First-principles data

Task: estimate the RPBE result for the (105) surface of In3SbTe2 in Immm.
Answer: work function φ 4.42 eV